First-principles data

## unsupported 6-cation-layer ZrO2 (-111) slab cleaved from the monoclinic P21/c phase, Be-doped at the slab center, 1 Be on Zr sites and 1 oxygen vacancy per 44 Å², unpassivated
r²SCAN+rVV10 results
remark: not checked against measurements
mean Δ bond vector, doped vs undoped, cation layer 1 from the surface, symmetrized over both faces: 0.02 angstrom
mean Δ bond vector, doped vs undoped, cation layer 2 from the surface, symmetrized over both faces: 0.06 angstrom
mean Δ bond vector, doped vs undoped, cation layer 3 from the surface, symmetrized over both faces: 0.32 angstrom

## free-standing (111) slab of polar orthorhombic (Pca21) Hf0.5Zr0.5O2 with 6 cation layers, polar axis c, Hf and Zr in alternate planes, with 1 × (OH⁻ added on the positive face and H⁺ added on the negative face), doped with 2 La for Hf and 1 O vacancy per 45 Å² cell, dopants in the outermost cation layer at the polarization's negative face
r²SCAN+rVV10 results
remark: not checked against measurements
dopant-induced mean bond-vector change of cation layer 1 (layers counted from the polarization's positive face): 0.00 angstrom
dopant-induced mean bond-vector change of cation layer 2 (layers counted from the polarization's positive face): 0.00 angstrom
dopant-induced mean bond-vector change of cation layer 3 (layers counted from the polarization's positive face): 0.02 angstrom
dopant-induced mean bond-vector change of cation layer 4 (layers counted from the polarization's positive face): 0.13 angstrom
dopant-induced mean bond-vector change of cation layer 5 (layers counted from the polarization's positive face): 0.62 angstrom
dopant-induced mean bond-vector change of cation layer 6 (layers counted from the polarization's positive face): 0.79 angstrom

## slab model of the tetragonal HfO2 (101) surface (P42/nmc, free-standing, 6 cation layers), indexed on a 3.6 × 3.6 × 5.2 Å cell, with 2 H2O taken up on each face, doped with 2 Y for Hf and 1 O vacancy per 45 Å² cell, dopants in the second cation layer at the face with the lower vacuum level before doping
r²SCAN+rVV10 results
remark: not checked against measurements; sensitive to the arrangement of H
mean change on doping in the bond vectors of cation layer 1, counted from the face with the higher vacuum level before doping: 0.01 angstrom
mean change on doping in the bond vectors of cation layer 2, counted from the face with the higher vacuum level before doping: 0.02 angstrom
mean change on doping in the bond vectors of cation layer 3, counted from the face with the higher vacuum level before doping: 0.04 angstrom
mean change on doping in the bond vectors of cation layer 4, counted from the face with the higher vacuum level before doping: 0.14 angstrom
mean change on doping in the bond vectors of cation layer 5, counted from the face with the higher vacuum level before doping: 0.47 angstrom
mean change on doping in the bond vectors of cation layer 6, counted from the face with the higher vacuum level before doping: 0.51 angstrom

## a free-standing (100) film of 6 cation layers cut from polar orthorhombic (Pca21) ZrO2, polar axis c, 1×2 cell, bare, doped with 1 La for Zr and 1 F for O per 51 Å² cell, dopants in the second cation layer
r²SCAN+rVV10 results
remark: not checked against measurements
average change in bond vectors upon doping, cation layer 1 counted from the surface near the dopants: 0.57 angstrom
average change in bond vectors upon doping, cation layer 2 counted from the surface near the dopants: 0.30 angstrom
average change in bond vectors upon doping, cation layer 3 counted from the surface near the dopants: 0.11 angstrom
average change in bond vectors upon doping, cation layer 4 counted from the surface near the dopants: 0.03 angstrom
average change in bond vectors upon doping, cation layer 5 counted from the surface near the dopants: 0.01 angstrom
average change in bond vectors upon doping, cation layer 6 counted from the surface near the dopants: 0.01 angstrom

## a free-standing (001) film of 6 cation layers cut from polar orthorhombic (Pca21) HfO2, polar axis c, 1×2 cell, with 2 × (OH⁻ added on the positive face and H⁺ added on the negative face), doped with 2 Dy for Hf and 1 O vacancy per 52 Å² cell, dopants in the middle layers
r²SCAN+rVV10 results
remark: not checked against measurements; the doped film is only metastable
dopant-induced mean bond-vector change of cation layer 1 (layers counted from the polarization's positive face): 0.03 angstrom
dopant-induced mean bond-vector change of cation layer 2 (layers counted from the polarization's positive face): 0.05 angstrom
dopant-induced mean bond-vector change of cation layer 3 (layers counted from the polarization's positive face): 0.17 angstrom
dopant-induced mean bond-vector change of cation layer 4 (layers counted from the polarization's positive face): 0.34 angstrom
dopant-induced mean bond-vector change of cation layer 5 (layers counted from the polarization's positive face): 0.51 angstrom
dopant-induced mean bond-vector change of cation layer 6 (layers counted from the polarization's positive face): 0.49 angstrom

## free-standing (001) slab of polar orthorhombic (Pca21) HfO2 with 6 cation layers, polar axis c, 1×2 cell, 2 OH⁻ on the positive face and 2 H⁺ on the negative face, doped with 1 La for Hf plus 1 interstitial H per 52 Å² cell, dopants in the outermost cation layer at the positive face
r²SCAN+rVV10 results
remark: not checked against measurements; includes a lasting rearrangement of the host
dopant-induced mean bond-vector change of cation layer 1 (layers counted from the polarization's positive face): 0.32 angstrom
dopant-induced mean bond-vector change of cation layer 2 (layers counted from the polarization's positive face): 0.16 angstrom
dopant-induced mean bond-vector change of cation layer 3 (layers counted from the polarization's positive face): 0.05 angstrom
dopant-induced mean bond-vector change of cation layer 4 (layers counted from the polarization's positive face): 0.02 angstrom
dopant-induced mean bond-vector change of cation layer 5 (layers counted from the polarization's positive face): 0.01 angstrom
dopant-induced mean bond-vector change of cation layer 6 (layers counted from the polarization's positive face): 0.00 angstrom

## unsupported 6-cation-layer ZrO2 (-111) slab cleaved from the monoclinic P21/c phase, bare surfaces, 1 Ti at Zr sites per 44 Å² cell, dopants in the central layers, away from both surfaces
r²SCAN+rVV10 results
remark: not checked against measurements
mean Δ bond vector, doped vs undoped, cation layer 1 from the surface, symmetrized over both faces: 0.01 angstrom
mean Δ bond vector, doped vs undoped, cation layer 2 from the surface, symmetrized over both faces: 0.03 angstrom
mean Δ bond vector, doped vs undoped, cation layer 3 from the surface, symmetrized over both faces: 0.06 angstrom

## 6-cation-layer free-standing (10-10) slab of hexagonal wurtzite GaN (P63mc), bare 2×1 supercell of 33 Å² with 1 Y substituting for Ga, dopants in cation layer 2 from the surface
r²SCAN+rVV10 results
remark: not checked against measurements
average change in bond vectors upon doping, cation layer 1 counted from the surface near the dopants: 0.21 angstrom
average change in bond vectors upon doping, cation layer 2 counted from the surface near the dopants: 0.18 angstrom
average change in bond vectors upon doping, cation layer 3 counted from the surface near the dopants: 0.03 angstrom
average change in bond vectors upon doping, cation layer 4 counted from the surface near the dopants: 0.01 angstrom
average change in bond vectors upon doping, cation layer 5 counted from the surface near the dopants: 0.01 angstrom
average change in bond vectors upon doping, cation layer 6 counted from the surface near the dopants: 0.00 angstrom